DFT results

Formula, Symmetry, Functional, Result
tetragonal CeCo2P2, "I4/mmm, #139", DFT-r2SCAN, average volume of cerium atoms by Bader partitioning 17.8 Å^3; average volume of cobalt atoms by Bader partitioning 11.1 Å^3; average volume of phosphorus atoms by Bader partitioning 15.8 Å^3
Fe(H2PO2)3, R-3, r²SCAN+rVV10, average volume of iron atoms by Bader partitioning 7.5 Å^3; average volume of hydrogen atoms by Bader partitioning 8.1 Å^3; average volume of phosphorus atoms by Bader partitioning 4.5 Å^3; average volume of oxygen atoms by Bader partitioning 15.4 Å^3
monoclinic LiO12P4Yb, "C2/c, #15", DFT-r2SCAN, average volume of lithium atoms by Bader partitioning 3.1 Å^3; average volume of ytterbium atoms by Bader partitioning 12.1 Å^3; average volume of phosphorus atoms by Bader partitioning 2.8 Å^3; average volume of oxygen atoms by Bader partitioning 15.8 Å^3
monoclinic B12H12Mg, "Cc, #9", r²SCAN+rVV10, average volume of magnesium atoms by Bader partitioning 6.1 Å^3; average volume of boron atoms by Bader partitioning 6.6 Å^3; average volume of hydrogen atoms by Bader partitioning 9.9 Å^3
tetragonal AuPd4Pt4, "I4/mmm, #139", DFT-r2SCAN, average volume of palladium atoms by Bader partitioning 14.3 Å^3; average volume of platinum atoms by Bader partitioning 16.3 Å^3; average volume of gold atoms by Bader partitioning 16.0 Å^3
cubic GeIn7O8Rh, "F-43m, #216", DFT-r2SCAN, average volume of indium atoms by Bader partitioning 17.1 Å^3; average volume of rhodium atoms by Bader partitioning 22.1 Å^3; average volume of germanium atoms by Bader partitioning 7.9 Å^3; average volume of oxygen atoms by Bader partitioning 13.9 Å^3
YCu3Pd4O12, Im-3, r²SCAN+U, average volume of yttrium atoms by Bader partitioning 11.9 Å^3; average volume of copper atoms by Bader partitioning 10.1 Å^3; average volume of palladium atoms by Bader partitioning 10.9 Å^3; average volume of oxygen atoms by Bader partitioning 10.4 Å^3
monoclinic Ga3NiSc6, "P21/m, #11", DFT-r2SCAN, average volume of scandium atoms by Bader partitioning 13.0 Å^3; average volume of nickel atoms by Bader partitioning 29.1 Å^3; average volume of gallium atoms by Bader partitioning 29.2 Å^3
monoclinic S3ScTi, "C2/m, #12", DFT-r2SCAN, average volume of scandium atoms by Bader partitioning 9.9 Å^3; average volume of titanium atoms by Bader partitioning 9.5 Å^3; average volume of sulfur atoms by Bader partitioning 26.1 Å^3
hexagonal RhSi3U2, "P6/mmm, #191", DFT-r2SCAN, average volume of uranium atoms by Bader partitioning 21.0 Å^3; average volume of rhodium atoms by Bader partitioning 21.1 Å^3; average volume of silicon atoms by Bader partitioning 17.7 Å^3
orthorhombic HfScTi, "Cmcm, #63", DFT-r2SCAN, average volume of scandium atoms by Bader partitioning 14.9 Å^3; average volume of hafnium atoms by Bader partitioning 29.8 Å^3; average volume of titanium atoms by Bader partitioning 18.8 Å^3
hexagonal CuLuSi, "P63/mmc, #194", DFT-r2SCAN, average volume of lutetium atoms by Bader partitioning 14.4 Å^3; average volume of copper atoms by Bader partitioning 16.2 Å^3; average volume of silicon atoms by Bader partitioning 21.4 Å^3
orthorhombic AuLa3N, "Cmcm, #63", r²SCAN+rVV10, average volume of lanthanum atoms by Bader partitioning 25.1 Å^3; average volume of gold atoms by Bader partitioning 37.0 Å^3; average volume of nitrogen atoms by Bader partitioning 15.2 Å^3
C18H12CrN3O2, P-1, r²SCAN+rVV10, average volume of nitrogen atoms by Bader partitioning 15.5 Å^3; average volume of hydrogen atoms by Bader partitioning 6.4 Å^3; average volume of chromium atoms by Bader partitioning 8.2 Å^3; average volume of carbon atoms by Bader partitioning 10.0 Å^3; average volume of oxygen atoms by Bader partitioning 15.1 Å^3
tetragonal K2N4PTa, "I-4, #82", DFT-r2SCAN, average volume of potassium atoms by Bader partitioning 19.5 Å^3; average volume of tantalum atoms by Bader partitioning 12.1 Å^3; average volume of phosphorus atoms by Bader partitioning 3.5 Å^3; average volume of nitrogen atoms by Bader partitioning 18.1 Å^3
monoclinic F6FeSbTl2, "P21/m, #11", r²SCAN+U+rVV10, average volume of thallium atoms by Bader partitioning 28.1 Å^3; average volume of iron atoms by Bader partitioning 9.5 Å^3; average volume of antimony atoms by Bader partitioning 22.7 Å^3; average volume of fluorine atoms by Bader partitioning 14.1 Å^3
NaCuZnF6, P-31c, DFT-r2SCAN, average volume of sodium atoms by Bader partitioning 8.4 Å^3; average volume of copper atoms by Bader partitioning 7.0 Å^3; average volume of zinc atoms by Bader partitioning 8.7 Å^3; average volume of fluorine atoms by Bader partitioning 14.6 Å^3
tetragonal Ba2F11Mn2Rb, "I4/mmm, #139", r²SCAN+U, average volume of rubidium atoms by Bader partitioning 29.0 Å^3; average volume of barium atoms by Bader partitioning 22.4 Å^3; average volume of manganese atoms by Bader partitioning 7.4 Å^3; average volume of fluorine atoms by Bader partitioning 15.1 Å^3
tetragonal Ni4TiZn5, "P4/mmm, #123", DFT-r2SCAN, average volume of titanium atoms by Bader partitioning 12.1 Å^3; average volume of nickel atoms by Bader partitioning 12.1 Å^3; average volume of zinc atoms by Bader partitioning 12.5 Å^3
monoclinic AgBr4IPb2, "C2/m, #12", r²SCAN+rVV10, average volume of silver atoms by Bader partitioning 20.2 Å^3; average volume of lead atoms by Bader partitioning 24.7 Å^3; average volume of iodine atoms by Bader partitioning 42.0 Å^3; average volume of bromine atoms by Bader partitioning 32.5 Å^3
SrLa2BeO5, Pna21, DFT-r2SCAN, average volume of strontium atoms by Bader partitioning 15.1 Å^3; average volume of lanthanum atoms by Bader partitioning 17.6 Å^3; average volume of beryllium atoms by Bader partitioning 1.3 Å^3; average volume of oxygen atoms by Bader partitioning 13.6 Å^3
monoclinic Au3F9Pd, "Cc, #9", DFT-r2SCAN, average volume of palladium atoms by Bader partitioning 11.1 Å^3; average volume of gold atoms by Bader partitioning 20.8 Å^3; average volume of fluorine atoms by Bader partitioning 14.2 Å^3
triclinic Cl4Np2O3, "P-1, #2", r²SCAN+rVV10, average volume of neptunium atoms by Bader partitioning 16.1 Å^3; average volume of oxygen atoms by Bader partitioning 14.7 Å^3; average volume of chlorine atoms by Bader partitioning 28.3 Å^3
MgV4O9, P4/n, r²SCAN+U, average volume of magnesium atoms by Bader partitioning 5.2 Å^3; average volume of vanadium atoms by Bader partitioning 7.9 Å^3; average volume of oxygen atoms by Bader partitioning 13.8 Å^3
cubic Al12V, "Im-3, #204", DFT-r2SCAN, average volume of vanadium atoms by Bader partitioning 14.7 Å^3; average volume of aluminum atoms by Bader partitioning 16.5 Å^3
monoclinic As2GeS3Y6, "C2/m, #12", DFT-r2SCAN, average volume of yttrium atoms by Bader partitioning 15.6 Å^3; average volume of germanium atoms by Bader partitioning 33.0 Å^3; average volume of arsenic atoms by Bader partitioning 32.4 Å^3; average volume of sulfur atoms by Bader partitioning 28.9 Å^3
Y3AuS, Pnma, r²SCAN+rVV10, average volume of yttrium atoms by Bader partitioning 19.1 Å^3; average volume of gold atoms by Bader partitioning 40.0 Å^3; average volume of sulfur atoms by Bader partitioning 26.9 Å^3
monoclinic H2PSe2Tl, "C2/m, #12", r²SCAN+rVV10, average volume of thallium atoms by Bader partitioning 30.8 Å^3; average volume of phosphorus atoms by Bader partitioning 11.9 Å^3; average volume of hydrogen atoms by Bader partitioning 8.3 Å^3; average volume of selenium atoms by Bader partitioning 34.2 Å^3
tetragonal B2Ir5Mg2Nb, "P4/mbm, #127", DFT-r2SCAN, average volume of magnesium atoms by Bader partitioning 5.2 Å^3; average volume of niobium atoms by Bader partitioning 11.7 Å^3; average volume of iridium atoms by Bader partitioning 20.1 Å^3; average volume of boron atoms by Bader partitioning 6.5 Å^3
Sc5Ga2Bi, I4/mcm, DFT-r2SCAN, average volume of scandium atoms by Bader partitioning 14.3 Å^3; average volume of gallium atoms by Bader partitioning 30.1 Å^3; average volume of bismuth atoms by Bader partitioning 41.7 Å^3
Nb2Pt2InAl, Pm, DFT-r2SCAN, average volume of niobium atoms by Bader partitioning 15.3 Å^3; average volume of platinum atoms by Bader partitioning 29.1 Å^3; average volume of indium atoms by Bader partitioning 19.2 Å^3; average volume of aluminum atoms by Bader partitioning 7.8 Å^3
tetragonal As2CuZr, "P4/nmm, #129", DFT-r2SCAN, average volume of zirconium atoms by Bader partitioning 14.1 Å^3; average volume of copper atoms by Bader partitioning 12.6 Å^3; average volume of arsenic atoms by Bader partitioning 20.6 Å^3